Computed values

compound & space group & method & computed minimum vertical gap between the valence and conduction bands [eV] & computed SOC-corrected band gap [eV] & computed direct gap Eg,dir with spin-orbit coupling included [eV] \\
\hline
Pb2Na2Ge2O7 & P-3, #147 & HSE06 hybrid DFT & 4.15 & 3.61 & 4.07 \\